Within PBEsol, orthorhombic ordered GaSbSe0.5S0.5Te2 (Imm2, #44) (remark: doubtful: the cell and its end members may not have kept one structure) is found to have an energy of mixing from GaSbSeTe2 and GaSbSTe2 in the Imm2 structure of -6.372 meV/atom.